DFT results

Al$_2$Cu (P$\bar{3}$m1); GGA-PBE; lattice constant a 2.859 Å; unit-cell parameter c 6.256 Å
CoFe, thin film exposing the (110) face, roughly 10 angstroms thick; r²SCAN (remark: doubtful); electron spin polarization in an energy window around E$_F$ -34.96 %
B2 NiAl (Pm-3m), (110) surface, 6.1 Å film; GGA-PBEsol; near-Fermi-level density of states (DOS, window half-width ≈ 0.2 eV) 0.517 states/eV per atom
Ni$_6$GeSi (P4/mmm), V$_{Ge}$ (q = 0) center, 32-atom cell, chemical potentials of the pure elements; GGA-PBE; formation energy 3.00 eV
In$_3$GaSe$_4$, 2D sheet; GGA-PBEsol (remark: doubtful); ionisation energy 6.01 eV
Ni$_3$Fe (100) (I4/mmm), 7.1 Å thick; SevenNet-0 (machine-learned potential); surface energy per unit area 1.97 J m⁻²
CaFCl (P3m1); HSE06@PBE; calculated lowest direct bandgap 6.743 eV
Ag$_3$Zn, thin film exposing the (111) face, roughly 9 angstroms thick; WC; work function φ 4.69 eV
Al$_2$SeS (P6$_3$mc), 2D sheet, 2 monolayers; PBE+D3; hole effective mass (harmonic mean over directions) 3.735 m_e
Pb$_5$S$_2$Se$_3$ (100) (I4/mmm), 8.5 Å thick; GGA-PBE; E$_{vac}$ − E$_{CBM}$ 3.47 eV
MoGeSi (I4mm), Ga substituting for Ge, 1 in 9; GGA-PBEsol; lattice constant a 3.241 Å; unit-cell parameter c 8.046 Å; avg. dopant–NN distance (10 neighbors) 2.672 Å; change in cell volume per atom 0.104 %
Mo2SeTe3 (Pm), sheet, 1 layer; PBE+D3(BJ) (remark: doubtful); work function φ 4.77 eV
rock-salt NbC (Fm$\bar{3}$m); optB88-vdW; near-Fermi-level density of states (DOS, window half-width ≈ 0.4 eV) 0.387 states/eV per atom
In$_2$GaSb$_3$ (Cm), Cd$_{Ga}$ center, 1 out of 5; SevenNet-0 (machine-learned potential); energy of substitution 0.04 eV
SnSiO$_4$ (P2$_1$); MACE-MPA-0 (machine-learned potential); formation energy per atom -2.23 eV per atom
FeAsCl (010) (Pmn2$_1$), 11.4 Å thick; PET-MAD-S 1.6 (machine-learned potential); surface energy per unit area 1.78 J m⁻²